Computed values

r2SCAN with HSE06 band edges predicts that Cu(Zn) in MgZn7Se8 (space group No. 216) (ordered alloy, Wyckoff 4b, NN: 4 Se, d_avg = 2.47 Å, Δμi = 0 vs. pure elements) (remark: not checked against measurements) has a defect formation enthalpy with the Fermi energy at midgap of 1.59 eV and a favoured charge state with the Fermi energy at the middle of the band gap of -1 e.
RPBE on rescaled r2SCAN geometries predicts that a freestanding 1.08-nm-thick (0001)-oriented thin film of osmium (Os) (space group No. 194) (5 atomic layers thick, top surface covered by an ordered oxygen overlayer at 7.7 atoms nm⁻²) has a density of states at the Fermi energy per conductor atom of 0.794 states/(eV atom).
r²SCAN predicts that Vac(Ca)–N(i) in Al4Ca (space group No. 139) (remark: not checked against measurements; probably only metastable against splitting into two defects) has a relative formation energy of N (most stable site = 0) under extreme Al-rich conditions, at which a native defect forms at no energy cost of 0.21 eV, a relative formation energy of N (most stable site = 0) under extreme Ca-rich conditions, at which a native defect forms at no energy cost of 3.13 eV and a formation energy above that of the most favorable N site, for chemical potentials at the middle of their allowed range of 1.65 eV.
r2SCAN on r2SCAN+rVV10 geometries gives 2H-MoSe2 (space group P63/mmc) with V replacing 4.17% of the Mo atoms (6.7×10²⁰ cm⁻³) (periodically doped bulk layered solid, neutral dopants, cell held at the pristine r2SCAN+rVV10 size and shape, no spin-orbit interaction) (remark: not checked against measurements; the sampled k-points may miss some valleys) an εv − εF of 0.240 eV and a conduction band minimum relative to the Fermi level of 1.200 eV.
r2SCAN on r2SCAN+rVV10 geometries gives tetragonal PbTiO3, 180° DW, (110) wall plane, V_O at the wall (epitaxially strained to SrTiO3 (a and b fixed), charge state q = +2, defect at fractional coordinates (0.5, 0.5, 0) of the non-polar parent cell, one defect per 91 Å² of wall) (remark: not checked against measurements; uncorrected for its images' field, which can attract the wall) a binding energy between defect and domain wall, Eb > 0 for attraction of 0.279 eV and a magnitude of the energy change of the defect from one domain to the other of 0.001 eV.
r²SCAN predicts that an N vacancy near the interface of pseudomorphic Al0.5Ga0.5N on GaN(0001) (1.0 Å into the Al0.5Ga0.5N from interface 1, the Ga face, (0001), of GaN against Al0.5Ga0.5N, total charge +2, reaction: H in the N vacancy → the vacancy + H on a nearby anion) (remark: one path at one site in one model; not checked against measurements) has a forward barrier height of 2.31 eV.
HSE predicts that Sr(Hf)–Sn(Hf) in monoclinic hafnium(IV) oxide (charge -1, spin 1/2, about C1 symmetry, nucleus: Hf with 7 O at 2.04 to 2.21 Å, 2.17 Å from the atom with the most spin) (remark: this charge is never the stable one; the isotropic part lacks core polarization) has a Hf-177 isotropic HFCC of -9.62 MHz and a dipolar ¹⁷⁷Hf hyperfine coupling constant T (A∥ = a_iso + 2T) of -0.50 MHz.
r2SCAN on HSE06 geometries predicts that Cd on Si's site in β-Si3N4 (space group P63/m) (charge -1, spin 1/2, about Cs symmetry, nucleus: Si with 4 N at 1.72 to 1.73 Å, 1.73 Å from the atom with the most spin, the lower in isotropic coupling's size of 2 such) has a ∫(ρ↑ − ρ↓) dV over the atom's Voronoi cell of 0.005 electrons.
r2SCAN+rVV10 predicts that the reaction Ge-S + H2 → Ge-H + H-S of one molecule with one Ge-S bond in non-crystalline GeS2 (reacting Ge–S bond of 2.33 Å, one selected for a low-lying TS, attacked Ge 4-fold coordinated by S, leaving S with 3 Ge neighbours at 76° and 81° to the bond, molecule not yet present) (remark: a learned potential made the glass) has a Bader charge on the attacked Ge atom of 1.39 e and a Bader charge q(S) of the leaving atom of -0.70 e.
ωB97M-V//ωB97X-D3(BJ) gives the gas-phase dissociative ionization e⁻ + Co(CO)2(NO)(thf) → Co(CO)2(thf) + NO⁺ + 2 e⁻ (thf: tetrahydrofuran) (remark: not checked against measurements; far from the other functionals; spin-contaminated) a thermodynamic threshold energy at 0 K of 11.07 eV.
GGA-PBEsol predicts that zinc cluster (n = 5) on a graphene support (most stable structure located, not reacted with the substrate) (remark: the same calculation in r2SCAN+rVV10 missed its lab check; a larger cell may hold a lower, longer shape) has an energy gain per atom on clustering of isolated adatoms (positive if clustering is favourable) of 0.36 eV, an energy to remove one atom from the cluster as an isolated adatom of 0.32 eV, an E_f/atom, referenced to the bulk metal of 1.17 eV, an energy released per atom on forming the adsorbed cluster from free gas-phase atoms (positive if exothermic) of 0.41 eV and an energy to split into supported clusters of 3 and 2 atoms of 1.10 eV.
r2SCAN on r2SCAN+rVV10 geometries predicts that a surface O atom (bonded to H and In, and to In of the adsorbate; 0.8 Å above the adsorbate-free surface's top heavy atom) beside the adsorbed product of the step O-InMe2* + H2O → O-InMe(OH)* + CH4 (earlier: InMe3 binds at O-H and loses Me as CH4) on hydroxylated bixbyite In2O3(111), with 3.4 bridging OH per nm² (coverage 0.56 per nm²) (remark: the product may have lower forms) has a Bader effective charge of oxygen in the ground state of -1.27 e and a QTAIM charge of O in the presence of the core hole, including the hole's charge of -0.80 e.
PBEsol on r2SCAN geometries predicts that Bi(N) in Ti2CN (space group No. 141) (alloy with ordered site occupancies) (remark: not checked against measurements) has a dissolution energy of Bi with bulk Bi and N2 as reference states of 11.45 eV.
r²SCAN gives a struck Al lattice atom in aluminium nitride (AlN) (space group No. 186) (wurtzite, coordinated by 4 N, 192-atom supercell at 0 K, recoil direction about 3° from [10-10] and 59° from the direction to a bonded neighbor, impact parameter 0.5 Å with the N atom 3.6 Å ahead, single trajectory at a recoil energy of 97.2 eV) (remark: not checked against measurements) a maximum potential energy along the trajectory relative to the perfect crystal of 68.12 eV.
BEEF-vdW on rev-vdW-DF2 geometries predicts that an ordered monolayer of the carboxylic acid C7H5F9O2 (R-COOH → RCOO* + ½ H2, R = 1H,1H,2H,2H-perfluorohexyl) on bare Ni(111) (2.4 molecules per nm², 1 per cell) (remark: not checked against measurements) has a ΔE_rxn per molecule (vs uncoated surface + gas, negative if favourable) of -1.05 eV and a substrate work function before coating of 5.28 eV.
optB88-vdW on rev-vdW-DF2 geometries gives an ordered monolayer of the phosphonic acid C8H19O3P (R-PO(OH)2 → RPO3H* + ½ H2, R = octyl) on bare (110)-oriented niobium surface (coverage 5.21 molecules nm⁻², 2 per surface cell) (remark: not checked against measurements) a ΔE_rxn per molecule (vs uncoated surface + gas, negative if favourable) of -3.94 eV.